DFT results

LDA predicts that perovskite CaTiO3 with 4 Y for Ca and 4 Al for Ti in 8 formula units (one quasi-random cell, stress-free) (remark: not checked against measurements; the perovskite cell's tilts and polarity may come from its cation order) has an energy relative to 0.5 perovskite CaTiO3 + 0.5 perovskite YAlO3 of 55.2 meV per formula unit.